clinopyroxene CaZnGe2O6 (space group C2/c) by HSE06 with spin-orbit coupling where it matters, at 300 K -> density-of-states mass of the electrons in HSE06 0.36 mₑ
pyrochlore bismuth stannate by HSE06 with spin-orbit coupling where it matters, at 300 K -> density-of-states mass of the electrons in HSE06 0.46 mₑ
Ho3GaO6 (space group Cmc21) by HSE06 with spin-orbit coupling where it matters, at 300 K (remark: without spin-orbit coupling) -> density-of-states mass of the electrons in HSE06 0.43 mₑ
InGaO<sub>3</sub> II by HSE06 with spin-orbit coupling where it matters, at 300 K -> density-of-states mass of the electrons in HSE06 0.24 mₑ